DFT results

## the reaction Ir(CH2CHCHCH2)(Cp)* + O* → Ir(CH2CHCHCH2)* + cyclo[CH(O)CHCHCHCH]* on Ir(211)
harmonic transition-state theory on RPBE//rev-vdW-DF2 results
remark: the path may rise further; a lower minimum lies just before the saddle; only an estimate, as no saddle converged
common logarithm of the rate constant of the forward reaction in s⁻¹ per site, at 200 °C and unit coverages: -10.7
common logarithm of the rate constant of the forward reaction in s⁻¹ per site, at 300 °C and unit coverages: -6.5
common logarithm of the rate constant of the forward reaction in s⁻¹ per site, at 400 °C and unit coverages: -3.6

## CH3Cl* → CH3* + Cl* on Al/Ru-terminated RuAl(110)
harmonic transition-state theory on rev-vdW-DF2 results
remark: this method missed its lab check on barriers
log10 k_fwd (s⁻¹) at 200 °C: 6.3
log10 k_fwd (s⁻¹) at 300 °C: 7.7
log10 k_fwd (s⁻¹) at 400 °C: 8.6
lg(k_rev/s⁻¹) at 300 °C, site-normalised, unit coverages: -3.6
log10 γ at 300 °C, γ = reaction probability per gas-surface collision: -1.8